{"compound": "CaMgLa2", "space_group": "P4mm", "method": "HSE06", "DOS near E_F (about ±0.4 eV) [states/eV per atom]": 0.962}
{"compound": "Zr8In2C3N3", "space_group": "P-3m1", "method": "r2SCAN+D3(BJ)", "DOS near E_F (about ±0.4 eV) [states/eV per atom]": 0.251}
{"compound": "NbRu2Cu", "space_group": "P4/mmm", "system": "neutral Ru on the Cu site, supercell of 32 atoms", "method": "r2SCAN", "DOS near E_F (about ±0.4 eV) [states/eV per atom]": 0.829}
{"compound": "Zr6GaAl", "space_group": "P-6m2", "method": "r2SCAN", "DOS near E_F (about ±0.4 eV) [states/eV per atom]": 0.839}
{"compound": "Mg2Ir3Zn3", "space_group": "Amm2", "system": "neutral Zn vacancy (12-fold site), supercell of 24 atoms", "method": "PBEsol", "DOS near E_F (about ±0.4 eV) [states/eV per atom]": 0.662}
{"compound": "Ta3Nb3Pt2", "space_group": "R32", "system": "neutral Nb vacancy, supercell of 32 atoms", "method": "PBEsol", "DOS near E_F (about ±0.4 eV) [states/eV per atom]": 0.911}
{"compound": "Ti3AuC", "space_group": "Cmcm", "method": "r2SCAN+SOC", "DOS near E_F (about ±0.4 eV) [states/eV per atom]": 0.693}
{"compound": "Ba2PtCuSb2", "space_group": "P-6m2", "system": "Sn substituting for Sb (next to 3 Pt), 1 in 8", "method": "BLYP", "DOS near E_F (about ±0.4 eV) [states/eV per atom]": 0.424}
{"compound": "Ga3BN2As2", "space_group": "Cm", "system": "neutral N on the B site, supercell of 32 atoms", "method": "vdW-DF-cx", "DOS near E_F (about ±0.4 eV) [states/eV per atom]": 0.109}
{"compound": "rhombohedral molybdenum diboride", "system": "substitutional Pd on the Mo site, dopant: Pd, 7.14%", "method": "HISS", "DOS near E_F (about ±0.4 eV) [states/eV per atom]": 0.187}
{"compound": "Cu2Si", "space_group": "P-62m", "system": "neutral Si vacancy (site 1 of 2), 27-atom cell", "method": "LDA", "DOS near E_F (about ±0.4 eV) [states/eV per atom]": 0.266}
{"compound": "Ti2Ni2Ga", "space_group": "P4/mbm", "system": "neutral Ni vacancy, supercell of 30 atoms", "method": "r2SCAN", "DOS near E_F (about ±0.4 eV) [states/eV per atom]": 0.648}
{"compound": "HfGa7", "space_group": "Fm-3m", "method": "LDA", "DOS near E_F (about ±0.4 eV) [states/eV per atom]": 0.459}
{"compound": "Zr3TiMo4Ge4", "space_group": "Pm", "method": "r2SCAN", "DOS near E_F (about ±0.4 eV) [states/eV per atom]": 0.464, "alloy formation enthalpy from the Pnma parent compounds ZrMoGe and TiMoGe [meV/atom]": 9.196}
{"compound": "YRh7", "space_group": "Fm-3m", "system": "substitutional Pd on the Rh site (next to 12 Rh), 1 in every 28 substituted", "method": "PBEsol", "DOS near E_F (about ±0.4 eV) [states/eV per atom]": 1.028}
{"compound": "TiHf4NbC6", "space_group": "P3m1", "method": "PBEsol", "DOS near E_F (about ±0.4 eV) [states/eV per atom]": 0.210}